Computed values

Crystal  Symmetry  Case  Functional  Result
OsPSb  Pmn2_1  -  PET-OMat-S+D3(BJ) (machine-learned potential)  lowest optical phonon frequency at Γ (imaginary shown as negative) 105.9 cm⁻¹; Tr(κL)/3 at 300 K 32.15 W/m-K; isotopically pure lattice thermal conductivity κ_pure at 300 K, averaged over x, y and z 33.41 W/m-K
Ce2O2Se  P-3m1  keeping the Ce2O2S lattice  MACE-MPA-0 (machine-learned potential)  lowest optical phonon frequency at Γ (imaginary shown as negative) 109.3 cm⁻¹
HfRuIrAl  F-43m  keeping the TiRuIrAl lattice  DFT-r2SCAN  lowest optical phonon frequency at Γ (imaginary shown as negative) 207.3 cm⁻¹
Ta2WTi3  Amm2  -  PET-MAD-S 1.6 (machine-learned potential)  lowest optical phonon frequency at Γ (imaginary shown as negative) 67.55 cm⁻¹
AuGeAs2  C2/m  +1.5% (010) biaxial strain, out-of-plane dimension fixed  PET-OMat-S (machine-learned potential)  lowest optical phonon frequency at Γ (imaginary shown as negative) -50.31 cm⁻¹
C2FNO  P-1  -  rVV10  lowest optical phonon frequency at Γ (imaginary shown as negative) 47.12 cm⁻¹
Hg5Se4Te  R3m  -  Stillinger-Weber (force field)  lowest optical phonon frequency at Γ (imaginary shown as negative) 24.29 cm⁻¹
ordered In2Sb0.5P0.5Bi  I-4  (001)-plane biaxial strain: +2%  DFT-r2SCAN  lowest optical phonon frequency at Γ (imaginary shown as negative) 34.50 cm⁻¹
La2C2N4ClF  Pm  -  DFT-r2SCAN  lowest optical phonon frequency at Γ (imaginary shown as negative) 79.73 cm⁻¹; ε∞ (isotropic average) 4.123; mean long-wavelength refractive index 2.031
ordered LaTa0.5Nb1.5Ru2  C222  -  DFT-r2SCAN  lowest optical phonon frequency at Γ (imaginary shown as negative) 71.40 cm⁻¹
CsBeP  P4/nmm  -  PET-OMat-S+D3(BJ) (machine-learned potential)  lowest optical phonon frequency at Γ (imaginary shown as negative) 64.43 cm⁻¹; Tr(κL)/3 at 300 K 5.378 W/m-K; phonon thermal conductivity κph in the plane normal to c at 300 K 7.728 W/m-K; lattice contribution to the c-axis thermal conductivity at 300 K 0.678 W/m-K; isotopically pure lattice thermal conductivity κ_pure at 300 K, averaged over x, y and z 5.378 W/m-K
ordered CdS0.75Se0.125Te0.125  R3m  -  DFT-r2SCAN  lowest optical phonon frequency at Γ (imaginary shown as negative) 16.98 cm⁻¹; Tr(κL)/3 at 300 K 4.743 W/m-K; phonon thermal conductivity κph in the plane normal to c at 300 K 5.171 W/m-K; lattice contribution to the c-axis thermal conductivity at 300 K 3.888 W/m-K; isotopically pure lattice thermal conductivity κ_pure at 300 K, averaged over x, y and z 4.878 W/m-K